First-principles data

Calculations on Cs2Ba3Sr3 [R3m] with AM05 yield a density of states within about 0.2 eV of the Fermi level of 1.283 states/eV per atom. Calculations on Al2GeO5 [Pnma] with rigid-ion Morse (force field) yield a shear modulus (Hill average) of 77.50 GPa, a Young's modulus (Hill average) of 200.7 GPa, a Poisson's ratio (Hill average) of 0.295, a longitudinal speed of sound in a polycrystal of 8.126 km/s, a transverse speed of sound in a polycrystal of 4.384 km/s and an elastic Debye temperature of 662.5 K. With PET-OMat-S (machine-learned potential), we obtain for NiCo2Cu [P-6m2] a bulk modulus of 186 GPa. Calculations on AlBi2ScO6 [R3] with DFT-PBE yield a density of 7.628 g/cm³, a mean distance to the nearest neighbour of 2.036 Å, a lattice constant a of 5.604 Å, a lattice constant c of 14.07 Å and a mean distance from the Al site to its 6 nearest neighbours of 1.955 Å. Calculations on ordered W0.75Mo0.25O3 [P4] (biaxially strained by -3.6% in the (100) plane) with PET-MAD-S 1.6 (machine-learned potential) yield a volume of 13 Å³/atom. Calculations on MnMgTe2 [P-4m2] (uniaxial strain ∥ [001]: -1.2%) with r2SCANh yield a calculated band gap of 3.3 eV. Calculations on Fe2Pt3 [R-3m] (-1.5% biaxial strain in the (0001) plane) with EAM (force field) yield a volume of 13 Å³/atom. With DFT-PBEsol, we obtain for Pd6GeSi2 [P-6] an energy of formation of -0.7 eV/atom. With DFT-PBE, we obtain for Na2H2AsI [Pm] (lattice fixed to that of Na2H2SbI) a mean distance to the nearest neighbour of 2.271 Å and a mean distance from the As site to its first shell of neighbours of 1.550 Å. Calculations on ordered Cs0.5Li0.5Se [P6_3/mmc] with DFT (LDA) yield a hole mass (harmonic mean over directions) of 0.973 m_e. Calculations on SnGeSi2O8 [C2] (uniaxial strain ∥ [100]: +2%) with DFT-PBE yield a hole mass (harmonic mean over directions) of 3.449 m_e, an energy relative to the unstrained cell of 0.463 meV/atom and a uniaxial stress, positive in tension of 0.623 GPa. Calculations on LiKHI [P4mm] (biaxially strained by +3% in the (100) plane) with HSE06@PBE yield a calculated smallest direct gap of 4.552 eV. With DFT-r2SCAN, we obtain for hafnium germanate [P-42_1m] an energy of formation of -2.8 eV/atom. Calculations on Sn4Cu [Ccce] (biaxially strained by +3% in the (010) plane) with DFT-PBE yield a mean in-plane stress, positive in tension of 1.546 GPa. With DFT-r2SCAN, we obtain for KYHf2O6 [P4/mmm] a mean electron mass of 0.53 m_e. With DFT (LDA), we obtain for TlGaPAs [Pmm2] (+2% uniaxial strain along [001]) an energy relative to the unstrained cell of 1.898 meV/atom and a uniaxial stress, positive in tension of 1.290 GPa.